| compound | space group | case | theory | result |
|---|---|---|---|---|
| Al$_{10}$MoNi | No. 149 | ε$_{biax}$ = -1.5% in the (0001) plane | EAM (force field) | strain energy E$_s$ 3.650 meV atom⁻¹; mean biaxial stress (tension positive) -2.463 GPa |
| WTaCN | No. 8 | - | LDA | density of states at the Fermi level 0.099 states/eV per atom |
| Ga4PAs3 | Amm2 | +3% biaxial strain in the (001) plane | r²SCAN | min. optical phonon freq. at Γ (imag. as negative) 67.18 cm^-1 |
| Ir$_5$B$_4$ | No. 194 | - | RPBE | DOS within ~0.4 eV of E$_F$ 0.396 states/eV per atom |